Computed values

- tetragonal Al₁₁Ni₂TaTi₂ in P4mm, no. 99, neutral Al vacancy (site 7 of 7), supercell size: 32 atoms, reference: pure elements: DFT-PBE formation energy 0.37 eV
- orthorhombic NbTaHfC₃ in Imm2, no. 44, neutral antisite Hf on the Ta sublattice, supercell size: 30 atoms, reference: pure elements: MS2 (remark: doubtful: it includes the strain energy of another functional's geometry) formation energy -0.90 eV
- In4TeSeS2 in P3m1, neutral In-on-S antisite (site 1 of 2), 32-atom cell, from the pure elements: r²SCAN+rVV10 formation energy 3.10 eV
- tetragonal YBiO₂Te in I4mm, no. 107, neutral Y vacancy, supercell size: 25 atoms, reference: pure elements: DFT-PBE (remark: doubtful: it includes the strain energy of another functional's geometry) formation energy 8.87 eV
- rhombohedral Sb₂SSeTe in R3m, no. 160, neutral antisite Se on the S sublattice, supercell size: 35 atoms, reference: pure elements: PET-OMat-S+D3(BJ) (machine-learned potential) formation energy 0.16 eV
- rhombohedral TiZrN₂ in R3̄m, no. 166, neutral Ti vacancy, supercell size: 28 atoms, reference: pure elements: BLYP (remark: doubtful: it includes the strain energy of another functional's geometry) formation energy 2.25 eV
- Hf2ZrSe6 in C2/m, neutral Hf vacancy, 27-atom cell, from the pure elements: PBE+D3(BJ) (remark: doubtful: the cell, or its vacuum, may be too small for this result) formation energy 6.57 eV
- monoclinic SnSi₄Ge₅ in Cm, no. 8, neutral Si vacancy (site 2 of 4), supercell size: 30 atoms, reference: pure elements: vdW-DF2 (remark: doubtful: it includes the strain energy of another functional's geometry) formation energy 1.24 eV
- tetragonal ZnCdSe₂ in P4̄m2, no. 115, neutral antisite Cd on the Zn sublattice, biaxially strained by +3% in the (001) plane, supercell of 32 atoms, pure-element chemical potentials: DFT-PBEsol formation energy 0.12 eV
- orthorhombic LiB₄Ge in Pmmm, no. 47, neutral B vacancy (site 1 of 2), supercell size: 24 atoms, reference: pure elements: PET-MAD-S 1.6 (machine-learned potential) formation energy 2.01 eV
- tetragonal AlCu₂Ag₂ in I4mm, no. 107, neutral antisite Al on the Cu sublattice (13-fold site), supercell size: 25 atoms, reference: pure elements: DFT (LDA) (remark: doubtful: it includes the strain energy of another functional's geometry) formation energy -0.84 eV
- alpha-Zr in P63/mmc, neutral Zr vacancy, 36-atom cell, from the pure elements: PET-MAD-S 1.6 (machine-learned potential) formation energy 2.14 eV [experiment: Zr (β (bcc), Im-3m): vacancy formation energy 1.75 eV]
- orthorhombic NiMgF₄ in Cmmm, no. 65, neutral F vacancy (next to 1 Mg and 2 Ni), supercell size: 24 atoms, reference: pure elements: DFT-PBE formation energy 4.29 eV
- monoclinic SnSi₃Ge₄ in Pm, no. 6, neutral Ge vacancy (next to 2 Ge and 2 Sn), supercell size: 32 atoms, reference: pure elements: AM05 (remark: doubtful: it includes the strain energy of another functional's geometry) formation energy 1.08 eV
- rhombohedral Al₅P₄As in R3m, no. 160, neutral P vacancy (site 1 of 4), supercell size: 30 atoms, reference: pure elements: revPBE (remark: doubtful: it includes the strain energy of another functional's geometry) formation energy 3.90 eV
- trigonal MoWS₂Se₂ in P3m1, no. 156, neutral antisite S on the Mo sublattice, supercell size: 24 atoms, reference: pure elements: PBE+D3(BJ) formation energy 5.72 eV